We ran DFT (r2SCAN) on WRh3Al2 (space group P4/mmm) (remark: metallic, and in good metals electrons carry most of the heat) and found that its bulk over shear modulus is 1.75, its longitudinal sound speed is 6.29 km/s, its transverse sound speed is 3.59 km/s, its mean sound speed is 3.98 km/s, its Debye temperature is 497 K and its minimum lattice thermal conductivity is 1.3 W/(m K). When Zn6InGa2 (space group P4/mmm) is calculated with DFT (r2SCAN) (remark: metallic, and in good metals electrons carry most of the heat), the bulk over shear modulus is 4.53, the longitudinal sound speed is 3.54 km/s, the transverse sound speed is 1.46 km/s, the mean sound speed is 1.66 km/s, the Debye temperature is 192 K and the minimum lattice thermal conductivity is 0.55 W/(m K). We ran DFT (r2SCAN) on Ba3InSi (space group C2/m) (remark: metallic, and in good metals electrons carry most of the heat) and found that its bulk over shear modulus is 1.75, its longitudinal sound speed is 2.56 km/s, its transverse sound speed is 1.46 km/s, its mean sound speed is 1.62 km/s, its Debye temperature is 140 K and its minimum lattice thermal conductivity is 0.26 W/(m K). When Y3MnGa12 (space group P4/mmm) is calculated with DFT (r2SCAN) (remark: metallic, and in good metals electrons carry most of the heat), the bulk over shear modulus is 2.02, the longitudinal sound speed is 4.24 km/s, the transverse sound speed is 2.31 km/s, the mean sound speed is 2.58 km/s, the Debye temperature is 292 K and the minimum lattice thermal conductivity is 0.71 W/(m K). When CoRhAs6 (space group C2/m) is calculated with DFT (r2SCAN), the bulk over shear modulus is 1.41, the longitudinal sound speed is 5.91 km/s, the transverse sound speed is 3.57 km/s, the mean sound speed is 3.95 km/s, the Debye temperature is 447 K and the minimum lattice thermal conductivity is 1.0 W/(m K). When BaCuMg2Se4 (space group Cmcm) is calculated with DFT (r2SCAN) (remark: metallic, and in good metals electrons carry most of the heat), the bulk over shear modulus is 2.73, the longitudinal sound speed is 4.00 km/s, the transverse sound speed is 1.99 km/s, the mean sound speed is 2.23 km/s, the Debye temperature is 231 K and the minimum lattice thermal conductivity is 0.54 W/(m K). When YMg2Pt (space group Cmcm) is calculated with DFT (r2SCAN) (remark: metallic, and in good metals electrons carry most of the heat), the bulk over shear modulus is 2.26, the longitudinal sound speed is 4.27 km/s, the transverse sound speed is 2.25 km/s, the mean sound speed is 2.52 km/s, the Debye temperature is 268 K and the minimum lattice thermal conductivity is 0.63 W/(m K). When Y2Pt2Sn (space group P4/mbm) is calculated with DFT (r2SCAN) (remark: metallic, and in good metals electrons carry most of the heat), the bulk over shear modulus is 2.79, the longitudinal sound speed is 3.95 km/s, the transverse sound speed is 1.94 km/s, the mean sound speed is 2.18 km/s, the Debye temperature is 232 K and the minimum lattice thermal conductivity is 0.56 W/(m K). We ran DFT (r2SCAN) on CuNiIrS4 (space group Imma) (remark: metallic, and in good metals electrons carry most of the heat) and found that its bulk over shear modulus is 2.36, its longitudinal sound speed is 5.35 km/s, its transverse sound speed is 2.78 km/s, its mean sound speed is 3.12 km/s, its Debye temperature is 366 K and its minimum lattice thermal conductivity is 0.94 W/(m K). When In3GaSb4 (space group I-42m) is calculated with r2SCAN+rVV10, the bulk over shear modulus is 1.93, the longitudinal sound speed is 3.79 km/s, the transverse sound speed is 2.10 km/s, the mean sound speed is 2.33 km/s, the Debye temperature is 217 K and the minimum lattice thermal conductivity is 0.43 W/(m K). When In4Bi (space group C2/m) is calculated with r2SCAN+rVV10 (remark: metallic, and in good metals electrons carry most of the heat), the bulk over shear modulus is 6.56, the longitudinal sound speed is 2.50 km/s, the transverse sound speed is 0.89 km/s, the mean sound speed is 1.01 km/s, the Debye temperature is 100 K and the minimum lattice thermal conductivity is 0.26 W/(m K). We ran r2SCAN+U on LiGe2VO6 (space group P21/c) and found that its bulk over shear modulus is 1.72, its longitudinal sound speed is 6.41 km/s, its transverse sound speed is 3.66 km/s, its mean sound speed is 4.07 km/s, its Debye temperature is 544 K and its minimum lattice thermal conductivity is 1.5 W/(m K). When Cu6ZnAl5 (space group Immm) is calculated with DFT (r2SCAN) (remark: metallic, and in good metals electrons carry most of the heat), the bulk over shear modulus is 4.00, the longitudinal sound speed is 5.36 km/s, the transverse sound speed is 2.32 km/s, the mean sound speed is 2.62 km/s, the Debye temperature is 334 K and the minimum lattice thermal conductivity is 1.0 W/(m K). When Ba7Al4Sb9 (space group Pmmn) is calculated with r2SCAN+rVV10 (remark: metallic, and in good metals electrons carry most of the heat), the bulk over shear modulus is 2.03, the longitudinal sound speed is 3.39 km/s, the transverse sound speed is 1.85 km/s, the mean sound speed is 2.06 km/s, the Debye temperature is 187 K and the minimum lattice thermal conductivity is 0.37 W/(m K). When CrTi3(PO4)6 (space group R3) is calculated with DFT (r2SCAN), the bulk over shear modulus is 1.37, the longitudinal sound speed is 6.16 km/s, the transverse sound speed is 3.75 km/s, the mean sound speed is 4.14 km/s, the Debye temperature is 524 K and the minimum lattice thermal conductivity is 1.4 W/(m K). When Bi4SiTe7 (space group P-3m1) is calculated with r2SCAN+rVV10, the bulk over shear modulus is 1.51, the longitudinal sound speed is 2.85 km/s, the transverse sound speed is 1.69 km/s, the mean sound speed is 1.87 km/s, the Debye temperature is 173 K and the minimum lattice thermal conductivity is 0.34 W/(m K). We ran r2SCAN+U on TmMnO3 (space group P63cm) and found that its bulk over shear modulus is 2.17, its longitudinal sound speed is 6.16 km/s, its transverse sound speed is 3.29 km/s, its mean sound speed is 3.67 km/s, its Debye temperature is 478 K and its minimum lattice thermal conductivity is 1.4 W/(m K). When Nb2PtZn (space group Pmmm) is calculated with DFT (r2SCAN) (remark: metallic, and in good metals electrons carry most of the heat), the bulk over shear modulus is 2.50, the longitudinal sound speed is 5.10 km/s, the transverse sound speed is 2.61 km/s, the mean sound speed is 2.92 km/s, the Debye temperature is 345 K and the minimum lattice thermal conductivity is 0.90 W/(m K). When HfGa7 (space group Fm-3m) is calculated with DFT (r2SCAN) (remark: metallic, and in good metals electrons carry most of the heat), the bulk over shear modulus is 5.59, the longitudinal sound speed is 3.57 km/s, the transverse sound speed is 1.36 km/s, the mean sound speed is 1.54 km/s, the Debye temperature is 177 K and the minimum lattice thermal conductivity is 0.52 W/(m K). When GaAlO3 (space group Pna21) is calculated with DFT (r2SCAN), the bulk over shear modulus is 2.14, the longitudinal sound speed is 8.23 km/s, the transverse sound speed is 4.42 km/s, the mean sound speed is 4.93 km/s, the Debye temperature is 692 K and the minimum lattice thermal conductivity is 2.1 W/(m K). We ran DFT (r2SCAN) on Mg2Ir2Ga3 (space group C2/m) (remark: metallic, and in good metals electrons carry most of the heat) and found that its bulk over shear modulus is 2.19, its longitudinal sound speed is 4.28 km/s, its transverse sound speed is 2.28 km/s, its mean sound speed is 2.55 km/s, its Debye temperature is 296 K and its minimum lattice thermal conductivity is 0.75 W/(m K). We ran DFT (r2SCAN) on Zn2HfF8 (space group C2/m) and found that its bulk over shear modulus is 2.82, its longitudinal sound speed is 4.42 km/s, its transverse sound speed is 2.17 km/s, its mean sound speed is 2.44 km/s, its Debye temperature is 312 K and its minimum lattice thermal conductivity is 0.90 W/(m K). When Sr3La3YTe8 (space group R-3m) is calculated with r2SCAN+rVV10 (remark: metallic, and in good metals electrons carry most of the heat), the bulk over shear modulus is 1.77, the longitudinal sound speed is 3.63 km/s, the transverse sound speed is 2.06 km/s, the mean sound speed is 2.29 km/s, the Debye temperature is 205 K and the minimum lattice thermal conductivity is 0.39 W/(m K). When La2Au4Ga3Si (space group P-4m2) is calculated with DFT (r2SCAN) (remark: metallic, and in good metals electrons carry most of the heat), the bulk over shear modulus is 2.83, the longitudinal sound speed is 3.81 km/s, the transverse sound speed is 1.87 km/s, the mean sound speed is 2.10 km/s, the Debye temperature is 228 K and the minimum lattice thermal conductivity is 0.56 W/(m K).